Computed values

Q: What does r²SCAN with half a core hole give for an O atom (neighbours In at 2.03 Å (which has 5 O), In at 2.09 Å (6 O), In at 2.16 Å (4 O); 3.35 Å from the defect) at an O vacancy (charge 0; the missing O was bonded to 3 In and 1 Ga; nearest metals In at 1.7 Å, Ga at 1.8 Å, In at 2.4 Å, In at 2.6 Å and Zn at 3.3 Å) in low-density amorphous InGaZnO$_4$ (5.53 g/cm³) (broadened by 1 eV, energy scale aligned to the experimental peak of ZnO) (remark: not checked against measurements; a learned potential made the glass)?
A: The peak cross-section of the O K-edge absorption (1st of 2 peaks) is 1.25 Mb and the peak cross-section of the O K-edge absorption (2nd of 2 peaks) is 0.80 Mb.